| Compound | Space group | Case | Functional | Result |
|---|---|---|---|---|
| trigonal Mo4S6SeTe | P3m1 | neutral Se_i, 36-site supercell, all Δμ = 0 relative to the elemental phases | MACE-MPA-0+D3(BJ) (machine-learned potential) | formation energy 0.7 eV |
| tetragonal Ba2FeTaO6 | P4/mmm | N_O (next to 1 Fe and 1 Ta), 16.7% N doping | BLYP | electronic density of states near the Fermi level (within about 0.4 eV) 0.187 states/eV per atom; spin polarization P close to the Fermi level -43.66 %; cell spin magnetic moment 3.279 μ_B; maximum local spin moment 2.679 μ_B |